ωB97M-V/C-PCM//B3LYP-D4 gives aqueous Si-N scission of Si(NHSiH3)2(NH2)-NH2 (SiN cluster model) by 2 HF (associative route in 1 M pre-associated etchant with 3 extra explicit solvent waters) (remark: this method missed its lab check; ωB97M-V's Si-N barriers are far below those from measured etch rates) a maximum Gibbs energy rise from the reactants or any minimum to a later transition state at 25 °C of 37.9 kJ/mol and a lg(k/s⁻¹) per bond from Eyring theory at 25 °C and c(preassociated etchant) = 1 mol/L of 6.2. r²SCAN predicts that the Ar atom at the Cu/Ta2N coincidence interface with Cu(111) parallel to Ta-terminated trigonal Ta2N(0001) (1 solute per 0.72 nm², 13:9 surface unit cell match, twist angle 13.9°, Ta2N strain -1.2% and -1.2%) (remark: not checked against measurements; an idealized interface, with no sites tried inside the Ta2N) has a minimum segregation energy over all sites, relative to a substitutional site in bulk Cu (negative if bound) of -0.34 eV. RPBE at r2SCAN's lattice predicts that interstitial P in zinc-blende InP (F-43m) (charge +3, Td symmetry) (remark: further local modes may be missing; may depend on the cell's size and k-points) has a ⟨d(P–P)⟩ over 4 P neighbors of the defect P of 2.389 Å. rev-vdW-DF2//r2SCAN+rVV10 gives W(CO)6 on Ge(100)-(2×1) bearing an OH–H pair on every dimer in the same-side (non-alternating) arrangement along the row (molecular adsorption, coverage 0.78 nm⁻²) (remark: not checked against measurements) an E_ad (negative values indicate attraction to the surface) of -0.46 eV. rev-vdW-DF2 gives interstitial F in the subsurface of Si-terminated Mo3Si(110) (fluorine overlayer of 4.4 atoms/nm² (3 per cell), most loosely bound atom at its most stable interstitial site 2.15–4.3 Å deep, others left adsorbed) a max. host atom displacement (combined effect of all F in the cell) of 0.58 Å and a host-lattice strain energy per cell due to all F atoms of 2.29 eV. RPBE//rev-vdW-DF2 gives MoH2Cp2 adsorbed on Mo(110) precovered with 11.4 O per nm² (1.75 nm² of surface per periodic cell) (remark: the same calculation in rev-vdW-DF2 missed its lab check on clean surfaces; an adsorbate's ring lies on the surface, and has nearly left its metal; the layer has a lower arrangement that the search missed) an adsorption energy, with more negative values meaning stronger binding of 0.25 eV. r2SCAN+rVV10 gives ZrO2 (polar orthorhombic Pca2₁) doped with Sc on 12.5% of the cation sublattice and charge-balanced by vacancies on 3.12% of O sites (coherently strained (001) film, 0% biaxial, disorder represented by one Zr28Sc4O62 quasirandom cell, single ferroelectric domain, 1-axis long, 3-axis parallel to the fluorite-referenced polarization) (remark: not checked against measurements) a C11 of 312 GPa, a C22 of 389 GPa, a C33 of 399 GPa, a C23 of 134 GPa, a C13 of 103 GPa and a C12 of 141 GPa. transition-state theory on r2SCAN+rVV10 gives a single Rh adatom at a close-packed step of Pt(100) (remark: this method missed its lab check on barriers; functionals disagree on its spin) a k_terrace per path for hopping (T = 25 °C) of 4.3e-07 s⁻¹, a k_terrace per path for hopping (T = 100 °C) of 0.0027 s⁻¹, a k_terrace per path for hopping (T = 250 °C) of 56 s⁻¹ and a k_terrace per path for hopping (T = 400 °C) of 14000 s⁻¹. binary-encounter-Bethe (BEB) theory on G0W0 levels//ωB97X-D3(BJ) predicts that gaseous GaHMeCl (name: chlorohydrido(methyl)gallium) (remark: not checked against measurements) has an incident electron energy at maximum ionization cross section of 71 eV. transition-state theory on r2SCAN+rVV10 predicts that a single Mg adatom at an A step (with a square microfacet) of Os(0001) (remark: this method missed its lab check on barriers) has a downhill hop rate across the step edge, per path, 25 °C of 1.8e+10 s⁻¹ and a downhill hop rate across the step edge, per path, 100 °C of 5e+10 s⁻¹. r2SCAN+rVV10 predicts that single Fe atom on suspended graphene with a hexavacancy (one C6 ring missing) whose 6 rim atoms are each saturated with one H (at the top of the penetration barrier) (remark: the spin state depends on the k-mesh; the top is a crossing of two electronic states) has a Hirshfeld magnetic moment of Fe of 2.44 μ_B and a net spin magnetization of 2 μ_B. RPBE ΔSCF on r2SCAN+rVV10 geometries predicts that a C atom (bonded to 2 H and 2 C; one of 2 alike) of intact adsorbed BuNH2 on bare TiN(100) surface (surface coverage 0.86 nm⁻²) (remark: not checked against measurements; the hole is probably overscreened in this small cell) has a core-level C 1s binding-energy shift (relative to C bonded to 2 H and 2 C in gaseous BuNH2, a mean over 2 such atoms, after adding the adsorbate-free surface's work function) of -1.39 eV. HSE06 gives interstitial H near the interface of Si2N2O on Si(001) (0.5 Å into the Si from interface 1, bonded to 1 Si at charge +1, bonded to 1 Si at charge -1, Fermi level at the VBM of Si, against H2 molecules) (remark: one site in one model; not checked against measurements) a defect formation energy in charge state 0 of 0.95 eV. PBEsol predicts that the band of the antisymmetric N-C stretch of CH3 bonded to N (mixed with the rock of CH3 bonded to N; the higher in wavenumber of 2 such; 2 modes per cell) at the reacting site after the step Hf(NMe2)4 → Hf(NMe2)3* + NMe2* on Ru(0001) with hcp-site O at one-quarter-monolayer coverage in a (2×2) arrangement (cell covering 1.0 square nanometres) (remark: not checked against measurements; the product may have lower forms) has a per-cell infrared absorption intensity for light polarized normal to the surface of 6.8 km/mol. r2SCAN with half a core hole predicts that an O atom (neighbours Zn at 1.83 Å (which has 4 O), Zn at 1.90 Å (4 O), Zn at 1.90 Å (4 O); 3.15 Å from the defect) at an O vacancy (charge 0; the missing O was bonded to 4 Zn; nearest metals Zn at 1.4 Å, Zn at 1.9 Å, Zn at 1.9 Å, Ga at 3.3 Å and Zn at 3.5 Å) in amorphous ternary oxide containing gallium and zinc in a mole ratio of 1 to 5 (broadened by 1 eV, energy scale aligned to the experimental peak of ZnO) (remark: such values missed their lab check; a learned potential made the glass) has a X-ray absorption onset E_onset at the O K edge (0.25 Mb criterion) of 531.74 eV, an O K-edge XAS centroid (528–548 eV) of 538.91 eV, an E_peak (O K-edge XAS, peak 1 of 2) of 536.8 eV and a hν at the 2nd of 2 O K-edge absorption maxima of 545.7 eV. r2SCAN+rVV10 gives a top Hf atom (originally bonded to 6 F; already out on the surface, 6.3 Å from its lattice site) carrying 3 OiPr (the surface has 3 F fewer) on F-terminated m-HfO2(-111) (18.3 F nm⁻²) (on a reconstructed surface, cell area 1.31 nm²) (remark: includes a rearrangement of the surface; the surface has many rebuilt forms, and lower ones may exist; the surface is metastable, as it has a lower form) a Bader charge q of the hafnium atom of 2.70 e, a total net charge on the ligands (Bader) of -1.72 e, a Δz of the Hf atom (positive outward) of -1.17 Å, a shortest bond distance from the Hf atom to the surface of 2.15 Å and a number of unbroken bonds between the Hf atom and the surface of 3. r2SCAN on HSE06 geometries predicts that Mg on Ti's site next to interstitial H in tetragonal SrTiO3 (I4/mcm) (charge 0, spin 1/2, about C1 symmetry, nucleus: Ti with 6 O at 1.85 to 2.08 Å, 2.02 Å from the atom with the most spin) (remark: this charge is never the stable one; some of the distortion may be the host's own; in a test radical the isotropic part was over 25% off the all-electron value) has an isotropic hyperfine parameter a for ⁴⁷Ti of 4.83 MHz and a ⁴⁷Ti anisotropic hyperfine coupling b (A∥ = a + 2b) of -0.25 MHz. ωB97M-V/C-PCM//B3LYP-D4 gives Si-Si bond cleavage in SiF3-SiH2SiH3 (a cluster model of silicon) by F⁻ in aqueous solution (3 additional explicit H₂O, etchant at 1 mol L⁻¹, alternative pathway (associative) rather than the lowest found) (remark: this method missed its lab check; rough, as a constrained structure stands in for a saddle) a maximum Gibbs energy rise from the reactants or any minimum to a later transition state at 25 °C of 75.9 kJ/mol. r²SCAN predicts that a Zn atom (bonded to 4 O; 3.76 Å from the defect) at interstitial H (charge -1; as H on metal; nearest metals Zn at 1.6 Å, Zn at 1.8 Å, Zn at 2.6 Å, Ga at 2.9 Å and Ga at 3.4 Å) in amorphous indium gallium zinc oxide with an atomic ratio of In:Ga:Zn = 1:3:6 (remark: not checked against measurements; a learned potential made the glass; usually not the lowest form at this charge; includes a lasting rearrangement of the glass; without the cell's charged background, about 0.2 eV higher per unit of positive charge; with the core hole its sign may differ) has an initial-state Zn 1s core-level binding energy shift relative to the Zn average in the defect-free film of -0.13 eV and an initial-state chemical shift of the Zn 1s XPS binding energy from the same atom's defect-free value of -0.27 eV. optB88-vdW//rev-vdW-DF2 gives N(CH3)2-precovered (3.6 nm⁻²), Al-terminated Al3Ti(110) with adsorbed AlI3 (1.4 nm² of surface per periodic cell) (remark: the same calculation in rev-vdW-DF2 missed its lab check on clean surfaces; the layer rearranges into a higher form than its reference, and a lower one may exist) an adsorption energy, with more negative values meaning stronger binding of -1.54 eV. HSE06 on r2SCAN geometries predicts that 3C-SiC (F-43m) with Se on 6.25% of the C sites (3.0×10²¹ cm⁻³) (periodic array of neutral dopants, at the undoped r2SCAN lattice, no spin-orbit coupling) (remark: not checked against measurements) has a dopant-induced shift of the lowest CBM sublevel of -1.458 eV, an unfolded spectral weight of the lowest component of the split conduction band minimum of 32 %, a doping-induced shift of the second-lowest level of the split conduction band edge of 0.029 eV and a spectral weight (split conduction band edge, 2nd-lowest level) of 66 %. r²SCAN predicts that a Zn atom (neighbours O at 1.87, 1.89 and 2.02 Å; nearest metal Zn at 2.65 Å; 2.58 Å from the defect) at interstitial H (charge +1; as a hydroxyl; nearest metals Zn at 2.2 Å, Ga at 2.3 Å, Zn at 2.4 Å, Zn at 2.6 Å and Ga at 2.6 Å) in amorphous ternary oxide containing gallium and zinc in a mole ratio of 1 to 1 (remark: not checked against measurements; a learned potential made the glass; without the cell's charged background, about 0.2 eV higher per unit of positive charge; with the core hole its sign may differ) has an initial-state Zn 1s core-level binding energy shift relative to the Zn average in the defect-free film of 1.03 eV and an initial-state chemical shift of the Zn 1s XPS binding energy from the same atom's defect-free value of 0.78 eV. PBE0-D3(BJ)/SMD//B3LYP-D4 predicts that the reaction SiF3-SiH2SiH3 + H2O (Si-Si cleavage, aqueous, Si cluster model) (microsolvated by 3 additional waters, in pure water, associative channel) (remark: this method missed its lab check; the change with temperature is unreliable) has a log10(k_Eyring/s⁻¹) per bond at 80 °C in pure water of -0.8 and a log10(k_Eyring/s⁻¹) per bond at 160 °C in pure water of 0.2. HISS predicts that an Au-on-Ga substitution (Au_Ga) in zinc-blende GaAs (F-43m, cubic) (total magnetic moment 3 μB for q = +1 and 2 μB for q = 0) (remark: the spin is unsure; such values missed their lab check) has a reorganization energy in charge state +1, from the optimized geometry of charge state 0 of 0.15 eV, a mean number of phonons emitted (Huang–Rhys factor) on relaxing in charge state +1 from the charge 0 geometry of 12, a ħω_eff, charge state q = +1, along the +1/0 configuration coordinate of 12 meV, a reorganization energy in charge state 0, from the optimized geometry of charge state +1 of 0.15 eV, a mean number of phonons emitted (Huang–Rhys factor) on relaxing in charge state 0 from the charge +1 geometry of 12 and a ħω_eff, charge state q = 0, along the +1/0 configuration coordinate of 12 meV. DD-r2SCAN gives a K-on-Al substitution (K_Al) in wurtzite AlN (total magnetic moment 1 μB for q = +1 and 0 μB for q = 0) (remark: the spin is unsure; may be a broken-symmetry spin state) a (+1/0) level relative to the valence band maximum of 1.73 eV and a donor ionization energy (+1/0) of 4.92 eV. a mean-field microkinetic model on rev-vdW-DF2 (worse than guessing on published processes) predicts that thermal ALD of TiSi2 on Si/Ti-terminated C54-TiSi2(131) (axes a < b < c) from Ti(N(CH3)2)2Cl2, then SiCl4, then H2 (doses: 10 Pa for 2 s then 100 Pa for 10 s then 100 Pa for 10 s, with 5 s purges) (remark: this model missed its lab check; growth from the precursor alone may be false; the model has no sink for the precursor's carbon, so any that stays limits growth; saturation is unsure, as dense layers rebuild the surface; self-limited growth, with solid TiN favoured) has a net Si loading per cycle at T = 400 °C of 1.4 atoms/nm² and a net Ti loading per cycle at T = 400 °C of 0.73 atoms/nm². RPBE on r2SCAN geometries gives a Rh-on-Al substitution (Rh_Al) in Al1 C1 Ti2 (P63/mmc, hexagonal) (remark: not checked against measurements) a solution energy of Rh relative to bulk Rh and bulk Al of 0.57 eV. HSE06 predicts that a Si dangling bond (backed by two Si and one Ge) with added OH near the interface of SiO2 on Si0.5Ge0.5(001) strained to Si (within Si0.5Ge0.5, 0.8 Å from interface no. 2) (remark: one site in one model; its depth differs with its charge) has a total spin magnetization in charge state 0 of 0.00 μ_B. PBEsol on r2SCAN+rVV10 geometries predicts that a T-phase (P42/nmc) ZrO2 (101) film with 6 layers of metal ions and vacuum on both sides (Miller indices referred to the 3.6 × 3.6 × 5.2 Å cell, 2 H2O per face, 2 Y_Zr + 1 V_O per 45 Å² surface cell, dopants in the middle layers) (remark: not checked against measurements; sensitive to the arrangement of H) has a magnitude of the doping-induced change in the vacuum-level step of 0.33 eV. PBEsol ΔSCF on r2SCAN+rVV10 geometries predicts that an F atom (in HF, which has no bond to the surface; bonded to H; accepting an H bond from O, donating an H bond to O) of reacted atomic F (turned into HF (with H from the slab, with no bond to the surface)) on hydroxylated (0001) surface of α-Al2O3 with a bridging OH density of 15.3 nm⁻² (surface coverage 0.73 nm⁻²) (remark: not checked against measurements; other products may be lower) has an E_B(F 1s) − E_B(F 1s, F bonded to H in HF gas) of -4.96 eV. r2SCAN ΔSCF on r2SCAN+rVV10 geometries gives a surface O atom (bonded to 2 Hf, and to Ta of the adsorbate; 0.1 Å below the adsorbate-free surface's top heavy atom) beside the adsorbed product of the step O-H* + Ta(NMe2)5 → O-Ta(NMe2)4* + HNMe2 on hydroxylated monoclinic HfO2(001), with 7.6 bridging OH per nm² (coverage 0.95 per nm²) (remark: its lab check passed, but had no case like this; the product may have lower forms) an O 1s core-level binding energy (CLBE, from the surface's pre-adsorption vacuum level, aligned to one measured peak) of 534.76 eV, an O 1s chemical shift referenced to the substrate's own O 1s line of -0.54 eV, an initial-state component of the O 1s binding energy shift with respect to the substrate line of -0.51 eV and an O 1s core-level shift from the substrate line (final-state part only) of -0.03 eV. PBEsol on r2SCAN+rVV10 geometries gives a freestanding (001)-oriented Hf0.5Zr0.5O2 thin film 6 cation layers thick, cut from the ferroelectric orthorhombic Pca2_1 phase (polar along c, Hf and Zr alternating plane by plane, 1×2 supercell, 2 OH⁻ added to the positive end and 2 H⁺ added to the negative end of the polarization, 2 Sc replacing Hf and 1 missing O per 53 Å² cell, dopants placed in the outermost cation layer at the positive end) (remark: the same calculation in r2SCAN+rVV10 missed its lab check; includes a lasting rearrangement of the host; includes a rearrangement of a face with the dopants in the middle) a segregation energy from the film center, negative if favorable of -0.077 eV per Sc.